rSCAN run on Ga3Al5As8 (Pm, #6), neutral vacancy on the aluminum sublattice (V(Al)) (site 3 of 5), 32 atoms/cell (remark: doubtful: the moment doesn't fit the electron count, so bands are partly filled on this k-mesh) finished: net μ_spin per cell = 1.359 μB, maximum spin magnetic moment on a single atom = 0.185 μB
hybrid DFT (HSE06) run on barium azide (010) (P21/m, #11), t_film = 4.3 Å finished: E_surf = 0.21 J/m²
vdW-DF3-opt2 run on Cd2HgTe3 (P3m1, #156), neutral hydrogen interstitial (H(i)), vs. pure elements, 36 atoms/cell (remark: doubtful: it includes the strain energy of another functional's geometry) finished: formation enthalpy = 1.27 eV
mBEEF run on Sn4S6SeTe (P3m1, #156), neutral vacancy on the sulfur sublattice (V(S)) (site 5 of 6), vs. pure elements, 36 atoms/cell (remark: doubtful: it includes the strain energy of another functional's geometry) finished: formation enthalpy = 1.38 eV
hybrid DFT (HSE06) run on MnPd2Ga, (100) thin film, thickness ≈ 8 Å, indexed as {110} in the underlying tetragonal cell, In substituted for the outermost Ga finished: net spin moment = 1.20 μ_B/atom
DFT (PBEsol) run on Nb6FeAs2 (P31m, #157), neutral vacancy on the niobium sublattice (V(Nb)) (12-fold site), vs. pure elements, 27 atoms/cell finished: formation enthalpy = 2.30 eV
WC run on ZnO (F-43m) finished: theoretical max. energy gap near EF = 0.604 eV, theoretical energy gap between occupied and unoccupied states = 0.604 eV [measured: band gap 3.27 eV (zinc blende)]
DFT (r2SCAN) run on Hf5ZrC6 (P-3m1, #164), neutral vacancy on the carbon sublattice (V(C)) (site 1 of 3), vs. pure elements, 36 atoms/cell finished: formation enthalpy = 1.26 eV
HSEsol run on AgCo2NiF8 (010) (Cmmm, #65), t_film = 10.2 Å (remark: not the ground state; doubtful: it includes the strain energy of another functional's geometry) finished: E_surf = 0.31 J/m²
DFT (PBEsol) run on V3As2 (P4/m), Bi substituting for As (8-fold site), 1 in 16 finished: substitutional energy = 2.23 eV
DFT (r2SCAN) run on BaAuAgGe2 (I-4m2, #119), neutral vacancy on the germanium sublattice (V(Ge)), vs. pure elements, 25 atoms/cell finished: formation enthalpy = 0.97 eV
DFT (r2SCAN) run on cobalt aluminide (11-20) (P3m1, #156), t_film = 6.7 Å finished: electronic density of states near the Fermi level (within about 0.2 eV) = 0.557 states/eV per atom, spin polarization near EF = -19.62 %, maximum spin magnetic moment on a single atom = 1.851 μB
r2SCAN+SOC run on Ca2Ag (10-10) (P-62m, #189), t_film = 7.1 Å (remark: doubtful: it includes the strain energy of another functional's geometry) finished: E_surf = 0.57 J/m²
DFT (PBEsol) run on orthorhombic BeSiN2 (Pna21), Pd substituting for Si, 1 in 16 (remark: doubtful: the cell isn't fully relaxed) finished: net μ_spin per cell = 2 μB, maximum spin magnetic moment on a single atom = 0.606 μB
DFT (r2SCAN) run on BeCdHg6Se8 (P-42m), neutral H interstitial, 32-atom cell, from the pure elements (remark: doubtful: it includes the strain energy of another functional's geometry) finished: formation enthalpy = 1.29 eV
TM run on CoNi3Cu2Al6 (Amm2, #38), neutral vacancy on the nickel sublattice (V(Ni)) (site 3 of 3), 24 atoms/cell finished: electronic density of states near the Fermi level (within about 0.4 eV) = 0.410 states/eV per atom
WC run on InSnSb (F-43m, #216) (remark: doubtful) finished: electronic density of states near the Fermi level (within about 0.4 eV) = 0.340 states/eV per atom
rev-vdW-DF2 run on ZrMnGe (Pnma) finished: net spin moment = 0.55 μ_B/atom
hybrid DFT (HSE06) run on In5As4Sb (Cm, #8), neutral vacancy on the indium sublattice (V(In)) (next to 4 As), vs. pure elements, 30 atoms/cell (remark: doubtful: it includes the strain energy of another functional's geometry) finished: formation enthalpy = 4.37 eV
DFT (r2SCAN) run on Ti8C5 (R-3m, #166), aluminum substitutional on titanium (Al(Ti)) (3-fold site), 1 of 16 replaced finished: cell parameter a = 6.114 Å, cell parameter along the c axis = 14.80 Å, mean dopant–neighbour distance over the 3 closest atoms = 2.147 Å, volume change per atom = -0.578 %
hybrid DFT (HSE06) run on InB4N4P (R3m, #160), neutral vacancy on the boron sublattice (V(B)) (site 1 of 4), vs. pure elements, 40 atoms/cell (remark: doubtful: it includes the strain energy of another functional's geometry) finished: formation enthalpy = 1.77 eV
DFT (r2SCAN) run on rutile germania, fluorine substitutional on oxygen (F(O)), x_F = 25% finished: cell parameter a = 4.718 Å, cell parameter along the c axis = 2.936 Å, volume change per atom = 16.01 %
hybrid DFT (HSE06) run on Ag2CdGeTe4 (I-42m, #121) finished: theoretical max. energy gap near EF = 0.572 eV, theoretical energy gap between occupied and unoccupied states = 0.572 eV
rev-vdW-DF2 run on Y2Ir3AuSi4 (C222, #21) finished: electronic density of states near the Fermi level (within about 0.4 eV) = 0.524 states/eV per atom